Computed values

At the WC level, ordered Cd₀.₅Zn₀.₅GeO₃ in R3 shows a m_e* of 0.21 m₀. At the DFT (PBE) level, potassium tantalum niobium oxide (K₃TaNb₂O₉) in Cm (under biaxial strain of +2% in the (100) plane, other dimensions fixed) shows a m_e* of 0.75 m₀. At the DFT (PBE) level, ordered Hf₀.₅Zr₀.₅SSe in Cm (uniaxial [001] strain of +2.25%) shows a m_e* of 0.48 m₀. According to PBE+D3(BJ), InSbNP in P3m1 (remark: doubtful: the gap is so narrow that the bands may be inverted) has a m_e* of 0.07 m₀. According to DFT (PBEsol), HfSi₂C₃ in I-4m2 (remark: doubtful: the gap is so narrow that the bands may be inverted) has a m_e* of 0.28 m₀. At the DFT-LDA level, ordered SnS₁.₂₅Se₀.₇₅ in Cm (ordering with Cm symmetry, 33% of pairs unlike) (remark: doubtful) shows a m_e* of 0.29 m₀. At the DFT (PBEsol) level, OsSbS in P2₁/c (uniaxial [100] strain of +4.5%, laterally clamped) shows a m_e* of 0.67 m₀. At the DFT-LDA level, ZnSiO₃ in C2/m (uniaxial [010] strain of +2%) shows a m_e* of 0.34 m₀. According to PW91, NbLi₂AsO₆ in R3 has a m_e* of 1.01 m₀. At the GLLB-SC level, lead zirconium oxide (PbZrO₃) in Pm-3m (at the lattice parameters of PbTiO₃) shows a m_e* of 0.30 m₀. At the r2SCAN meta-GGA level, delafossite TaCuN₂ in R-3m (-0.8% isotropic strain within the (10-10) plane) (remark: doubtful) shows a m_e* of 0.35 m₀. According to r2SCAN meta-GGA, PbB₂GeO₆ in R-3 has a m_e* of 0.57 m₀. According to DFT-LDA, Ga5AlP6 in P3m1 (-0.5% uniaxial strain along [1-100]) (remark: doubtful) has a m_e* of 0.16 m₀. At the DFT (PBEsol) level, indium iron oxide (InFe₃O₆) in R3 (remark: doubtful) shows a m_e* of 3.82 m₀. According to DFT-LDA, TiSiC2 in P3m1 has a m_e* of 0.86 m₀. At the DFT (PBEsol) level, HfLaNO₂ in Pmma (external pressure of 9 GPa) shows a m_e* of 0.49 m₀. At the DFT (PBE) level, yttrium aluminum indium nitride (YAlInN₃) in P3m1 shows a m_e* of 0.43 m₀. At the DFT (PBEsol) level, yttrium scandium aluminum nitride (YScAl₂N₄) in P2/m shows a m_e* of 0.33 m₀. At the DFT (PBE) level, NaNbO3 in R3c (+1.5% uniaxial strain along [0001], other dimensions held) shows a m_e* of 1.02 m₀. At the DFT (PBEsol) level, zirconium sulfide (ZrS₂) in P-3m1 (-1.5% isotropic strain within the (0001) plane) shows a m_e* of 0.47 m₀. According to DFT (PBE), monoclinic HfO2 in P21/c has a m_e* of 1.30 m₀. At the r2SCAN meta-GGA level, potassium gallium fluoride (KGaF₄) in I-4m2 shows a m_e* of 0.67 m₀. At the mBJ level, Sr2GaTaO6 in I4/m shows a m_e* of 1.68 m₀. At the revPBE level, Y₂O₂Te in I4/mmm shows a m_e* of 1.90 m₀. According to GFN1-xTB (tight binding), SnSi₆C₇ in R3m (+1% isotropic strain within the (0001) plane) has a m_e* of 0.73 m₀. At the DFT (PBE) level, ordered Ge₀.₂Si₀.₈C in I-4m2 (remark: doubtful) shows a m_e* of 0.30 m₀. At the GFN1-xTB (tight binding) level, ordered WS₀.₂₅Se₁.₇₅ in P3m1 shows a m_e* of 0.70 m₀. According to DFT-LDA, Cd₅PbS₂Se₄ in Cm (uniaxial [010] strain of -0.75%) has a m_e* of 0.18 m₀. At the DFT (PBEsol) level, half-Heusler ZnLiP (uniaxial [110] strain of +2.25%, laterally clamped) shows a m_e* of 0.32 m₀. At the DFT (PBEsol) level, aluminum bismuth iron oxide (AlBiFe₂O₆) in R3 (uniaxial [0001] strain of +1.5%) shows a m_e* of 1.68 m₀. According to optB88-vdW, paraelectric NbLiO₃ (uniaxial [1-100] strain of +2%) (remark: doubtful) has a m_e* of 0.57 m₀. According to DFT-LDA, MgPb2Zn3Se6 in P31m has a m_e* of 0.38 m₀.